Simulation summary

formula, symmetry, functional, result
Zr2PdSi2, C2/m, r2SCAN, interband ε_2 at 3 eV 13; interband ε_2 at 5 eV 10
Hf3NiIr2ZnAl2, Amm2, r2SCAN, interband ε_2 at 3 eV 16; interband ε_2 at 5 eV 11
Ca6In5Al, Cmmm, r2SCAN, interband ε_2 at 0.5 eV 3.7; interband ε_2 at 0.75 eV 7.8; interband ε_2 at 1 eV 12; interband ε_2 at 1.25 eV 14; interband ε_2 at 1.5 eV 21; interband ε_2 at 2 eV 11
Pd12AgBi3, P4/mmm, r2SCAN, interband ε_2 at 3 eV 12; interband ε_2 at 5 eV 6.4
Nb2Cr3B4, P21/c, r2SCAN, interband ε_2 at 3 eV 17; interband ε_2 at 5 eV 14
ScPdZnGa, F-43m, r2SCAN, interband ε_2 at 3 eV 8.8; interband ε_2 at 5 eV 13
PdPtCu2, P4/mmm, r2SCAN, interband ε_2 at 0.5 eV 34; interband ε_2 at 0.75 eV 37; interband ε_2 at 1 eV 33; interband ε_2 at 1.25 eV 26; interband ε_2 at 1.5 eV 22; interband ε_2 at 2 eV 17
YHfPt4Si2, Amm2, r2SCAN, interband ε_2 at 0.5 eV 25; interband ε_2 at 0.75 eV 17; interband ε_2 at 1 eV 13; interband ε_2 at 1.25 eV 15; interband ε_2 at 1.5 eV 15; interband ε_2 at 2 eV 19
CaMgPdGe2, I-4m2, r2SCAN, interband ε_2 at 0.5 eV 17; interband ε_2 at 0.75 eV 30; interband ε_2 at 1 eV 27; interband ε_2 at 1.25 eV 15; interband ε_2 at 1.5 eV 11; interband ε_2 at 2 eV 15
TaCo2Cu, P4/mmm, r2SCAN, interband ε_2 at 0.5 eV 21; interband ε_2 at 0.75 eV 29; interband ε_2 at 1 eV 36; interband ε_2 at 1.25 eV 45; interband ε_2 at 1.5 eV 42; interband ε_2 at 2 eV 36
Y3Rh2AuZn3, P-62m, r2SCAN, interband ε_2 at 0.5 eV 96; interband ε_2 at 0.75 eV 60; interband ε_2 at 1 eV 44; interband ε_2 at 1.25 eV 39; interband ε_2 at 1.5 eV 24; interband ε_2 at 2 eV 16
Cu8As, I4/mmm, r2SCAN, interband ε_2 at 0.5 eV 74; interband ε_2 at 0.75 eV 85; interband ε_2 at 1 eV 54; interband ε_2 at 1.25 eV 30; interband ε_2 at 1.5 eV 18; interband ε_2 at 2 eV 11
BaAu6Al, P4/mmm, r2SCAN, interband ε_2 at 0.5 eV 77; interband ε_2 at 0.75 eV 69; interband ε_2 at 1 eV 37; interband ε_2 at 1.25 eV 23; interband ε_2 at 1.5 eV 15; interband ε_2 at 2 eV 9.6
Co3RuSb8, P2/m, r2SCAN, interband ε_2 at 3 eV 29; interband ε_2 at 5 eV 11
CaAg4Zn, Pmma, r2SCAN, interband ε_2 at 3 eV 3.2; interband ε_2 at 5 eV 4.4
MgPd5Se, P4/mmm, r2SCAN, interband ε_2 at 0.5 eV 25; interband ε_2 at 0.75 eV 33; interband ε_2 at 1 eV 47; interband ε_2 at 1.25 eV 61; interband ε_2 at 1.5 eV 46; interband ε_2 at 2 eV 18
Y3Ir2Au, P4/mmm, r2SCAN, interband ε_2 at 0.5 eV 73; interband ε_2 at 0.75 eV 42; interband ε_2 at 1 eV 31; interband ε_2 at 1.25 eV 22; interband ε_2 at 1.5 eV 16; interband ε_2 at 2 eV 9.0
Sr2Ni3PtGe4, P-4m2, r2SCAN, interband ε_2 at 3 eV 7.0; interband ε_2 at 5 eV 6.5
MgMn3Fe3P4, P-6m2, r2SCAN, interband ε_2 at 3 eV 14; interband ε_2 at 5 eV 9.5
Ta4Nb3W2, C2/m, r2SCAN, interband ε_2 at 0.5 eV 69; interband ε_2 at 0.75 eV 26; interband ε_2 at 1 eV 13; interband ε_2 at 1.25 eV 11; interband ε_2 at 1.5 eV 12; interband ε_2 at 2 eV 17
Ba5Pd2Zn5, C2/m, r2SCAN, interband ε_2 at 0.5 eV 56; interband ε_2 at 0.75 eV 43; interband ε_2 at 1 eV 31; interband ε_2 at 1.25 eV 23; interband ε_2 at 1.5 eV 19; interband ε_2 at 2 eV 9.2
Ag6Au2Sb, Immm, r2SCAN, interband ε_2 at 3 eV 6.4; interband ε_2 at 5 eV 4.4
MgPdAg2, P4/mmm, r2SCAN, interband ε_2 at 0.5 eV 48; interband ε_2 at 0.75 eV 42; interband ε_2 at 1 eV 31; interband ε_2 at 1.25 eV 24; interband ε_2 at 1.5 eV 21; interband ε_2 at 2 eV 7.5
CaBi(AsO4)2, I-4, r2SCAN, interband ε_2 at 3 eV 1.3; interband ε_2 at 5 eV 1.8
MgIrB4, Pbam, r2SCAN, interband ε_2 at 3 eV 11; interband ε_2 at 5 eV 10
Ti4CuSnC2, P-6m2, r2SCAN, interband ε_2 at 0.5 eV 43; interband ε_2 at 0.75 eV 42; interband ε_2 at 1 eV 41; interband ε_2 at 1.25 eV 27; interband ε_2 at 1.5 eV 17; interband ε_2 at 2 eV 20
Pd5Cu7, C2/m, r2SCAN, interband ε_2 at 0.5 eV 51; interband ε_2 at 0.75 eV 31; interband ε_2 at 1 eV 31; interband ε_2 at 1.25 eV 28; interband ε_2 at 1.5 eV 23; interband ε_2 at 2 eV 16
Ti4NiZn5, P4/mmm, r2SCAN, interband ε_2 at 3 eV 15; interband ε_2 at 5 eV 6.0
Ca3Zn3Al8, Immm, r2SCAN, interband ε_2 at 0.5 eV 55; interband ε_2 at 0.75 eV 59; interband ε_2 at 1 eV 46; interband ε_2 at 1.25 eV 34; interband ε_2 at 1.5 eV 29; interband ε_2 at 2 eV 31
Y3ScRh8, R3m, r2SCAN, interband ε_2 at 0.5 eV 86; interband ε_2 at 0.75 eV 70; interband ε_2 at 1 eV 61; interband ε_2 at 1.25 eV 48; interband ε_2 at 1.5 eV 49; interband ε_2 at 2 eV 29
La4PtAsTe2, P2/m, r2SCAN+rVV10, interband ε_2 at 3 eV 7.6; interband ε_2 at 5 eV 8.6
LaYMg2Au4, R-3m, r2SCAN, interband ε_2 at 3 eV 9.0; interband ε_2 at 5 eV 6.0